At the DFT (r2SCAN) level, Ti5Cu8Al3 (space group Pm-3m) shows a bulk modulus of 146 GPa.

According to DFT-PBEsol, Fe3AgAl2B3 (space group Cmcm) has a bulk modulus of 177 GPa.

According to DFT (r2SCAN), PdPt7 (space group Fm-3m) (no spin) has a bulk modulus of 263 GPa.

According to DFT (r2SCAN), Ti3Mn4Al (space group Im-3m) has a bulk modulus of 91 GPa.